Calculated properties

At the PET-OMAD-S+D3(BJ) (machine-learned potential) level, Al1 B2 Ga1 P4 (P-42m) (remark: doubtful: the cell and its end members may not have kept one structure) shows an AlGa<sub>3</sub>P<sub>4</sub>–AlB<sub>3</sub>P<sub>4</sub> mixing energy (P-43m endmembers as reference) of 54.48 meV atom⁻¹.